First-principles data

| formula | symmetry | functional | result |
|---|---|---|---|
| Ca$_2$PtP$_2$ | C2/m | r²SCAN | average Ca Bader charge 1.44 e; average Pt Bader charge -0.96 e; average P Bader charge -0.96 e |
| Ca$_3$Pt$_4$Sn$_4$ | I$\bar{4}$3m | r²SCAN | average Ca Bader charge 1.44 e; average Pt Bader charge -1.36 e; average Sn Bader charge 0.28 e |
| Ba2Ag4Sb3As | P-4m2 | r2SCAN+rVV10 | average Ba Bader charge 1.32 e; average Ag Bader charge -0.20 e; average Sb Bader charge -0.44 e; average As Bader charge -0.54 e |
| Ba4In3Ga | Pmm2 | r²SCAN | average Ba Bader charge 1.15 e; average In Bader charge -1.14 e; average Ga Bader charge -1.17 e |
| ScPO$_4$ | P6$_3$mc | r²SCAN | average Sc Bader charge 2.17 e; average P Bader charge 3.93 e; average O Bader charge -1.52 e |
| TiGeSe6 | C2/m | r2SCAN+rVV10 | average Ti Bader charge 1.61 e; average Ge Bader charge 0.62 e; average Se Bader charge -0.37 e |
| YPtAu$_2$ | I$\bar{4}$m2 | r²SCAN | average Y Bader charge 1.82 e; average Pt Bader charge -0.72 e; average Au Bader charge -0.55 e |
| CaYMg$_{14}$ | P4/mmm | r²SCAN | average Ca Bader charge 1.17 e; average Y Bader charge 0.92 e; average Mg Bader charge -0.15 e |
| ordered SrTe$_{0.5}$S$_{0.5}$ | P4/mmm | r2SCAN+rVV10 | average Sr Bader charge 1.50 e; average Te Bader charge -1.45 e; average S Bader charge -1.55 e |
| C11H12ClO4P | P-1 | r2SCAN+rVV10 | average C Bader charge 0.11 e; average H Bader charge 0.08 e; average P Bader charge 3.57 e; average O Bader charge -1.35 e; average Cl Bader charge -0.24 e |
| CsPrS$_2$ | P6$_3$/mmc | r2SCAN+rVV10 | average Cs Bader charge 0.78 e; average Pr Bader charge 1.97 e; average S Bader charge -1.38 e |
| SrAgCrSe$_3$ | P2$_1$/m | r²SCAN | average Ag Bader charge 0.17 e; average Sr Bader charge 1.52 e; average Cr Bader charge 1.26 e; average Se Bader charge -0.98 e |
| Sr$_2$CoPdN | P4/mmm | r²SCAN | average Sr Bader charge 1.36 e; average Co Bader charge 0.17 e; average Pd Bader charge -1.33 e; average N Bader charge -1.56 e |
| Li$_4$SnP$_6$O$_{18}$ | P1 | r²SCAN | average Li Bader charge 0.92 e; average Sn Bader charge 1.61 e; average P Bader charge 3.85 e; average O Bader charge -1.58 e |
| Rb$_2$LaNb$_2$O$_7$Cl | P4/mmm | r²SCAN | average Rb Bader charge 0.88 e; average La Bader charge 2.20 e; average Nb Bader charge 2.84 e; average O Bader charge -1.26 e; average Cl Bader charge -0.85 e |
| Nb$_6$MoRu$_3$ | P2$_1$/m | r²SCAN | average Nb Bader charge 0.72 e; average Mo Bader charge -0.63 e; average Ru Bader charge -1.24 e |
| Y$_3$Te$_2$S | I4/mmm | r2SCAN+rVV10 | average Y Bader charge 1.62 e; average Te Bader charge -1.51 e; average S Bader charge -1.84 e |
| FrPdAtO$_6$ | P312 | r²SCAN | average Fr Bader charge 0.95 e; average Pd Bader charge 1.55 e; average At Bader charge 3.16 e; average O Bader charge -0.94 e |
| C$_3$H$_5$N$_7$O$_2$ | Cc | r2SCAN+rVV10 | average C Bader charge 1.11 e; average H Bader charge 0.45 e; average O Bader charge -0.71 e; average N Bader charge -0.60 e |
| La5PdBi2 | Pnma | r2SCAN+rVV10 | average La Bader charge 1.08 e; average Pd Bader charge -1.97 e; average Bi Bader charge -1.72 e |
| C$_3$H$_4$N$_4$ | P2$_1$/c | r2SCAN+rVV10 | average C Bader charge 0.91 e; average H Bader charge 0.30 e; average N Bader charge -0.99 e |
| RhPtCuZn | F$\bar{4}$3m | r²SCAN | average Rh Bader charge -0.22 e; average Pt Bader charge -0.68 e; average Cu Bader charge 0.31 e; average Zn Bader charge 0.59 e |
| Pt$_2$Cu$_5$Au$_2$ | C2/m | r²SCAN | average Pt Bader charge -0.49 e; average Cu Bader charge 0.29 e; average Au Bader charge -0.23 e |
| Sc$_4$Ir$_7$Ge$_6$ | Im$\bar{3}$m | r²SCAN | average Sc Bader charge 1.70 e; average Ir Bader charge -1.02 e; average Ge Bader charge 0.06 e |
| CsTlPuTe$_3$ | P2$_1$/m | r2SCAN+rVV10 | average Cs Bader charge 0.78 e; average Tl Bader charge 0.27 e; average Pu Bader charge 1.60 e; average Te Bader charge -0.88 e |
| Na$_3$CaMgCr$_3$Si$_8$O$_{24}$ | P2 | r2SCAN+U | average Na Bader charge 0.89 e; average Ca Bader charge 1.63 e; average Mg Bader charge 1.77 e; average Cr Bader charge 1.95 e; average Si Bader charge 3.33 e; average O Bader charge -1.61 e |
| Sc$_2$HfRh$_3$ | Cmmm | r²SCAN | average Sc Bader charge 1.58 e; average Hf Bader charge 1.64 e; average Rh Bader charge -1.60 e |
| ordered Au$_7$Sb$_{0.5}$As$_{0.5}$ | Amm2 | r²SCAN | average Au Bader charge -0.05 e; average Sb Bader charge 0.64 e; average As Bader charge 0.07 e |
| CaRh2Ga2 | P4/mbm | r²SCAN | average Ca Bader charge 1.29 e; average Rh Bader charge -0.93 e; average Ga Bader charge 0.29 e |
| C$_{20}$H$_{12}$FIO$_2$S | P$\bar{1}$ | r2SCAN+rVV10 | average C Bader charge 0.04 e; average H Bader charge 0.08 e; average O Bader charge -1.24 e; average S Bader charge 1.40 e; average I Bader charge 0.09 e; average F Bader charge -0.69 e |
| Hf$_3$Pd$_4$As$_4$ | Pm | r²SCAN | average Hf Bader charge 1.75 e; average Pd Bader charge -0.47 e; average As Bader charge -0.84 e |
| Sr2Ni3IrAs4 | P-4m2 | r²SCAN | average Sr Bader charge 1.38 e; average Ni Bader charge -0.05 e; average Ir Bader charge -0.68 e; average As Bader charge -0.48 e |